DFT results

Within DD-PBE0 on HSE06 geometries, Alᵢ in corundum (alumina) (charge +2, spin 1/2, about C3 symmetry, nucleus: Al with 6 O at 1.91 to 1.99 Å and 1 Al at 2.25 Å, part of the defect, 2.25 Å from the atom with the most spin) (remark: this charge is never the stable one; the isotropic part lacks core polarization) is found to have a ²⁷Al isotropic hyperfine coupling constant of 591 MHz and a b(²⁷Al) = (A∥ − A_iso)/2 of 29.3 MHz.